| Crystal | measured | Method | Remark | Result |
|---|---|---|---|---|
| Co(0001) in contact with scheelite-structured CaWO₄(001) | - | r2SCAN+rVV10 with HSE06 band edges | - | electron barrier 1.38 eV |
| Pt(111) in contact with HfO₂(111) (baddeleyite type) | Pt on HfO2: Schottky barrier for electrons = 3.3 eV (film, from band gap minus valence band offset, XPS) | r2SCAN+rVV10 with HSE06 band edges | - | electron barrier 2.61 eV |
| 1L-α-In₂Se₃ (octahedral In down) supported on Ru(101̄0) | - | r2SCAN+rVV10 with HSE06 band edges | the sheet didn't stay whole; this method failed a lab check: a barrier's change between two contacts, against spectra | electron barrier -0.03 eV; hole barrier 1.568 eV |
| ZrSi₂(001) (Cmcm) on top of CuInTe₂(110) (I4̄2d) | - | r2SCAN+rVV10 with HSE06 band edges | this method failed a lab check: a barrier's change between two metals on one substrate | electron barrier 0.46 eV; hole barrier 0.37 eV |